compound; symmetry; case; theory; remark; result
CaAl3Au4; P4/mmm; -; HISS+SOC; -; density of states within about 0.2 eV of the Fermi level 0.256 states/eV per atom
ordered PbSe0.5Te0.5; R-3m; -3% (0001) biaxial strain; GFN1-xTB (tight binding); -; "energy relative to the unstrained cell 12.94 meV/atom; mean in-plane stress, positive in tension -2.367 GPa"
YNiB2; Amm2; +2.25% uniaxial strain along [100], other dimensions held; r²SCAN; without LO-TO splitting; highest zone-center phonon 1011 cm-1
K6Cd3O; C2/m; -; r²SCAN; -; formation energy -0.35 eV/atom
PbSnS2; R-3m; +0.5% biaxial strain in the (0001) plane; r²SCAN; without LO-TO splitting; highest zone-center phonon 228 cm-1
AcLaTl2Se2S2; P2/m; -; PBEsol; -; bulk modulus 41 GPa
Pb2Ge3Si3; Pm; -; PBEsol; -; "density of states within about 0.4 eV of the Fermi level 0.151 states/eV per atom; shear modulus (Hill average) 32.60 GPa; Young's modulus (Hill average) 82.37 GPa; highest zone-centre vibration of the computed cell 381.6 cm⁻¹; Poisson's ratio (Hill average) 0.263; longitudinal speed of sound in a polycrystal 4.157 km/s"
Ge2Sb2S2Te3; R3m; -; rev-vdW-DF2; -; lowest optical phonon at the zone centre (negative if imaginary) 30.02 cm⁻¹